formula & space group & method & result \\
\hline
HfNbSe4 & P2/m, No. 10 & r2SCAN+rVV10 & nearest neighbours (Nb–Se) 2.61 Å; nearest neighbours (Hf–Se) 2.65 Å \\
Hf4Fe5Al & P4/mmm, No. 123 & r2SCAN & nearest neighbours (Fe–Fe) 2.40 Å; nearest neighbours (Fe–Al) 2.54 Å; nearest neighbours (Hf–Fe) 2.71 Å \\
LaZrSbO6 & P-31c, No. 163 & r2SCAN & nearest neighbours (Sb–O) 1.99 Å; nearest neighbours (Zr–O) 2.10 Å; nearest neighbours (La–O) 2.47 Å \\
Sr2PtGa & R3m, No. 160 & r2SCAN+rVV10 & nearest neighbours (Pt–Ga) 2.53 Å; nearest neighbours (Sr–Ga) 3.24 Å; nearest neighbours (Sr–Pt) 3.24 Å \\
FeNiCu2 & Pmm2, No. 25 & r2SCAN & nearest neighbours (Fe–Ni) 2.48 Å; nearest neighbours (Cu–Cu) 2.50 Å \\
Ca2BeN2 & I4/mmm & r2SCAN & nearest neighbours (Be–N) 1.53 Å; nearest neighbours (Ca–N) 2.43 Å \\
K3VO4 & I-42m & r2SCAN & nearest neighbours (V–O) 1.72 Å; nearest neighbours (K–O) 2.60 Å \\
CePd2In4 & Pnma, No. 62 & r2SCAN & nearest neighbours (Pd–In) 2.72 Å; nearest neighbours (Ce–In) 3.26 Å \\
LiAcI4 & C2/m, No. 12 & r2SCAN+rVV10 & nearest neighbours (Li–I) 3.08 Å; nearest neighbours (Ac–I) 3.21 Å \\
C6H10CoN2O8 & C2/c, No. 15 & r2SCAN+U+rVV10 & nearest neighbours (H–O) 0.97 Å; nearest neighbours (H–C) 1.08 Å; nearest neighbours (C–O) 1.23 Å; nearest neighbours (N–C) 1.33 Å; nearest neighbours (Co–O) 2.08 Å \\
NiCu2 & Cmcm, No. 63 & r2SCAN & nearest neighbours (Cu–Cu) 2.47 Å; nearest neighbours (Ni–Cu) 2.47 Å \\
Zn5Ga3 & Cmmm, No. 65 & r2SCAN & nearest neighbours (Zn–Ga) 2.75 Å; nearest neighbours (Zn–Zn) 2.78 Å \\